First-principles data

crystal; case; method; remark; result
O vacancy with added OH near the interface of SiO2 on Si0.75Ge0.25(001) strained to Si; 0.3 Å from interface 1 on the Si0.75Ge0.25 side; HISS; "one site in one model; one charge is only metastable; a lower structure may be missing; the same calculation in HSE06 missed its lab check"; energy of the +1/-1 transition level relative to the valence-band edge of Si0.75Ge0.25 1.39 eV
Si vacancy with added 2 H near the interface of pseudomorphic Si0.75Ge0.25 on Si(001); 3.4 Å from interface 1 on the Si0.75Ge0.25 side; DFT (r2SCAN); "one site in one model; the same calculation in HSE06 missed its lab check"; energy of the 0/-1 transition level relative to the valence-band edge of Si0.75Ge0.25 0.48 eV
Ge interstitial near the interface between HfO2/SiO2 and Si0.75Ge0.25(001) strained to Si; 2.3 Å into the amorphous SiO2 from interface 4, the lower (001) face of Si0.75Ge0.25 against SiO2, bonded to 3 O at charge +2, bonded to 1 H + 1 O + 1 Si at charge 0; DFT (r2SCAN); "one site in one model; one charge is only metastable; the same calculation in HSE06 missed its lab check"; energy of the +2/+1 transition level relative to the valence-band edge of Si0.75Ge0.25 -0.35 eV